Simulation summary

Formula	System	Functional	Remark	Core-electron binding energy shift ΔCEBE of O 1s from the O mean in the defect-free film [eV]
InGaZnO<sub>4</sub> quenched into the amorphous state at 270 K ps⁻¹	O atom (of a hydroxyl; neighbours In at 2.19 Å (which has 6 O), In at 2.19 Å (6 O), In at 2.42 Å (3 O); H at 0.983 Å; 0.98 Å from the defect) at interstitial H (charge -1; as a hydroxyl; nearest metals In at 2.6 Å, In at 2.7 Å, Ga at 2.8 Å, In at 2.8 Å and In at 3.0 Å)	HSE06 ΔSCF on r2SCAN geometries	a learned potential made the glass; metals trap two of the electrons, and in HSE06 such forms are almost never as stable as charge +1; includes a lasting rearrangement of the glass; without the cell's charged background, about 0.2 eV higher per unit of positive charge	1.82